DFT results

Task: estimate the r²SCAN molecular dynamics result for the recoil ejection of SiCl from the surface of Cl-terminated Si(100)-(2×1) (one Cl per dimer atom) (whole-group kick to SiCl, θ = 25° from the outward normal, φ random over open azimuths, E$_{recoil}$ = 9.442 eV, 3 Si-Si bonds to the surface, Si 1.94 Å below the top atom, A = 1.18 nm², T = 0 K, one run).
Answer: restoring force on the SiCl group at t = 11.48 fs 3.58 eV/Å, restoring force on the SiCl group at t = 24.11 fs 4.49 eV/Å, restoring force on the SiCl group at t = 39.02 fs 2.82 eV/Å, restoring force on the SiCl group at t = 58.67 fs 1.37 eV/Å, restoring force on the SiCl group at t = 83.4 fs 0.83 eV/Å and restoring force on the SiCl group at t = 111.89 fs 0.36 eV/Å